{"formula": "Ba2Ag3In4Sn", "sg": "P-4m2", "xc": "DFT (r2SCAN)", "interband ε2 (0.5 eV)": 78, "interband ε2 (0.75 eV)": 47, "interband ε2 (1 eV)": 23, "interband ε2 (1.25 eV)": 17, "interband ε2 (1.5 eV)": 19, "interband ε2 (2 eV)": 16}
{"formula": "Ti3Co2Zn", "sg": "P4/mmm", "xc": "DFT (r2SCAN)", "interband ε2 (3 eV)": 24, "interband ε2 (5 eV)": 8.4}
{"formula": "Sc4Pt5", "sg": "P63/mcm", "xc": "DFT (r2SCAN)", "interband ε2 (3 eV)": 14, "interband ε2 (5 eV)": 12}
{"formula": "Ba3In2Ga3", "sg": "P6_3/mmc", "xc": "DFT (r2SCAN)", "interband ε2 (3 eV)": 15, "interband ε2 (5 eV)": 3.9}
{"formula": "Mg4Rh7As6", "sg": "Im-3m", "xc": "DFT (r2SCAN)", "interband ε2 (3 eV)": 15, "interband ε2 (5 eV)": 6.8}
{"formula": "MnCuAuZn", "sg": "F-43m", "xc": "DFT (r2SCAN)", "interband ε2 (0.5 eV)": 34, "interband ε2 (0.75 eV)": 9.9, "interband ε2 (1 eV)": 6.8, "interband ε2 (1.25 eV)": 7.1, "interband ε2 (1.5 eV)": 13, "interband ε2 (2 eV)": 6.2}
{"formula": "MgAg5Au6", "sg": "Cmmm", "xc": "DFT (r2SCAN)", "interband ε2 (0.5 eV)": 49, "interband ε2 (0.75 eV)": 14, "interband ε2 (1 eV)": 8.3, "interband ε2 (1.25 eV)": 7.5, "interband ε2 (1.5 eV)": 6.5, "interband ε2 (2 eV)": 3.1}
{"formula": "Sc4AuSiN", "sg": "Cmcm", "xc": "DFT (r2SCAN)", "interband ε2 (3 eV)": 12, "interband ε2 (5 eV)": 7.3}
{"formula": "CaYCu4", "sg": "Imm2", "xc": "DFT (r2SCAN)", "interband ε2 (3 eV)": 9.2, "interband ε2 (5 eV)": 4.5}
{"formula": "La2Ni2GeP", "sg": "P-6m2", "xc": "DFT (r2SCAN)", "interband ε2 (0.5 eV)": 43, "interband ε2 (0.75 eV)": 39, "interband ε2 (1 eV)": 35, "interband ε2 (1.25 eV)": 17, "interband ε2 (1.5 eV)": 15, "interband ε2 (2 eV)": 15}
{"formula": "ZrMn3B2", "sg": "P6/mmm", "xc": "DFT (r2SCAN)", "interband ε2 (3 eV)": 15, "interband ε2 (5 eV)": 11}
{"formula": "PtAg5", "sg": "Cmmm", "xc": "DFT (r2SCAN)", "interband ε2 (3 eV)": 6.7, "interband ε2 (5 eV)": 4.3}
{"formula": "TaNb2Mo3", "sg": "P4/mmm", "xc": "DFT (r2SCAN)", "interband ε2 (3 eV)": 21, "interband ε2 (5 eV)": 19}
{"formula": "YCuAu4Ga2", "sg": "R-3m", "xc": "DFT (r2SCAN)", "interband ε2 (0.5 eV)": 60, "interband ε2 (0.75 eV)": 54, "interband ε2 (1 eV)": 50, "interband ε2 (1.25 eV)": 40, "interband ε2 (1.5 eV)": 28, "interband ε2 (2 eV)": 11}
{"formula": "La2NiIn10", "sg": "I4/mmm", "xc": "DFT (r2SCAN)", "interband ε2 (0.5 eV)": 69, "interband ε2 (0.75 eV)": 41, "interband ε2 (1 eV)": 32, "interband ε2 (1.25 eV)": 38, "interband ε2 (1.5 eV)": 40, "interband ε2 (2 eV)": 26}
{"formula": "Sc3N2S", "sg": "P6_3/mmc", "xc": "DFT (r2SCAN)", "interband ε2 (0.5 eV)": 0.00, "interband ε2 (0.75 eV)": 0.96, "interband ε2 (1 eV)": 8.3, "interband ε2 (1.25 eV)": 19, "interband ε2 (1.5 eV)": 16, "interband ε2 (2 eV)": 3.4}